Within r²SCAN, the neutral point defect v_Cd (site 7 of 7) in ordered Cd₀.₈₇₅Hg₀.₁₂₅S₀.₈₇₅Se₀.₁₂₅ (R3m, rhombohedral) (48-atom cell) (remark: doubtful) is found to have a net spin moment of the cell of 0.220 μB and a largest spin moment on one atom of 0.207 μB.